Simulation summary

formula & case & functional & remark & result \\
\hline
(111) surface of iridium carrying 1.0 Br per nm² on the terrace & etch step *IrBr + *Br → IrBr2(g) (the Ir is an adatom, and takes Br from the terrace), 1.02 nm² cell & rev-vdW-DF2//r2SCAN+rVV10 & not checked against measurements; the open-shell product is less sure; the saddle may be that of another motion & overall activation energy with desorption included, taken as the largest climb from any state to a later one 4.91 eV \\
Si(111) with a monolayer of H (one on each outermost Si atom) & etch step (*Si)3Si• + Br2(g) → (*Si)3SiBr + Br(g) (the dangling bond taking Br from Br2), 1.15 nm² cell & RPBE//r2SCAN+rVV10 & r2SCAN+rVV10 missed its lab check on barriers; a lower path may exist; no saddle was found; semilocal DFT tends to lower or remove radicals' barriers & effective barrier (largest energy rise from an earlier to a later state along the pathway, including desorption) 0.23 eV \\